Zr2Ni6Ga (P-3m1) by DFT-r2SCAN → spectral extent of optical hyperbolicity 0.00 eV, average interband ε₂ between 800 and 2500 nm 45
Ca2In3Ga (Pmm2) by DFT-r2SCAN → spectral extent of optical hyperbolicity 0.00 eV, average interband ε₂ between 800 and 2500 nm 13
Sc6Ag5 (Immm) by DFT-r2SCAN → spectral extent of optical hyperbolicity 0.00 eV, average interband ε₂ between 800 and 2500 nm 34
CaAgGa₄ (Cmcm, no. 63) by DFT-r2SCAN → spectral extent of optical hyperbolicity 0.00 eV, average interband ε₂ between 800 and 2500 nm 74